1. gas-phase dissociation Si2H5(NiPr2) → SiH3SiH2NCH(CH3)2 + iPr, parent molecule: (diisopropylamino)disilane: B2GP-PLYP-D3(BJ)//ωB97X-D3(BJ) (remark: not checked against measurements) bond dissociation energy at 0 K 3.38 eV
2. the gas-phase dissociation WCl5(NCMe) → WCl4(NCMe) + Cl, NCMe: acetonitrile: PBE0-D3(BJ)//ωB97X-D3(BJ) (remark: not checked against measurements) bond dissociation energy at 0 K 2.59 eV